We ran r²SCAN+D3(BJ) on triclinic Bi<sub>2</sub>CN<sub>17</sub> (space group P1, No. 1) (pair arrangement: intermediate) and found that its a is 7.518 Å, its lattice constant b is 8.819 Å, its lattice parameter c is 10.01 Å and its shortest C–C distance is 2.468 Å. We ran PBEsol on tetragonal La<sub>2</sub>AsTe(110) (space group P4/mmm, No. 123) (film thickness 6.3 Å) and found that its electronic density of states near the Fermi level (within about 0.2 eV) is 0.538 states/eV per atom. We ran r²SCAN+SOC on orthorhombic Zn<sub>6</sub>AgPt<sub>5</sub>(010) (space group Cmmm, No. 65) (film thickness 6.0 Å) and found that its electronic density of states near the Fermi level (within about 0.2 eV) is 0.306 states/eV per atom. We ran HSE06 on the point defect Au<sub>Si</sub> (site 3 of 3) in 6H-SiC (space group P6<sub>3</sub>mc, No. 186) (1 of 24 replaced) and found that its calculated largest gap near E<sub>F</sub> is 0.961 eV and its calculated energy of the lowest unoccupied state relative to the highest occupied state is 0.000 eV. Experimentally, undoped SiC (6H, P63mc) has a band gap of 3.0 eV (300 K). We ran r2SCAN on the point defect Sb<sub>Pt</sub> (site 1 of 2) in tetragonal AlPt<sub>3</sub> (space group I4/mcm, No. 140) (1 of 24 replaced) and found that its ΔE<sub>sub</sub> is 0.57 eV. We ran MACE-MPA-0 (machine-learned potential) on the (110) surface of Hf3TiIn (space group Cmcm) (8.1 Å film) and found that its E<sub>surf</sub> is 1.57 J/m2. We ran r²SCAN+rVV10 on orthorhombic Ga<sub>3</sub>AlLi<sub>2</sub>Sc<sub>4</sub> (space group Amm2, No. 38) and found that its electronic density of states near the Fermi level (within about 0.4 eV) is 0.680 states/eV per atom and its enthalpy of mixing ΔH<sub>mix</sub> from the P4/mbm end members Sc<sub>2</sub>LiGa<sub>2</sub> and Sc<sub>2</sub>LiAl<sub>2</sub> is 1.200 meV/atom. When the point defect Al<sub>Fe</sub> (next to 8 Fe) in cubic IrFe<sub>3</sub> (space group Fm-3m, No. 225) (1 of 24 replaced) is calculated with PBEsol, the ΔE<sub>sub</sub> is -0.83 eV. When the neutral point defect Se<sub>Te</sub> (site 2 of 2) in orthorhombic Sn<sub>4</sub>SeTe<sub>3</sub> (space group Cmmm, No. 65) (32 atoms/cell) is calculated with r2SCAN, the average nearest-neighbor outward relaxation at the defect site is -0.093 Å and the greatest distance moved by any host atom is 0.164 Å. When the neutral point defect V<sub>Al</sub> (next to 6 Al, 4 Ti and 2 Zr) in monoclinic Al<sub>5</sub>Ti<sub>2</sub>Zr (space group C2/m, No. 12) (32 atoms/cell) is calculated with HSE12, the electronic density of states near the Fermi level (within about 0.4 eV) is 0.361 states/eV per atom. When the point defect As<sub>Se</sub> in orthorhombic Cd<sub>2</sub>SeTe (space group Pmc2<sub>1</sub>, No. 26) (1 of 8 replaced) is calculated with LDA (remark: doubtful: it includes the strain energy of another functional's geometry), the ΔE<sub>sub</sub> is 1.75 eV. We ran HSE06 on orthorhombic Ti<sub>2</sub>PbO<sub>5</sub>(100) (space group Pmmn, No. 59) (film thickness 5.6 Å) and found that its E<sub>surf</sub> is 0.76 J/m2.